DFT results

Task: estimate the GGA-PBE result for Ta2WN3 (10-10) (P-62m) (13.4 Å film).
Answer: work function 4.67 eV

Q: What does GGA-PBE give for a (10-10) film of ZrN (about 11 Å thick, with As for the outermost N)?
A: The work function is 4.82 eV.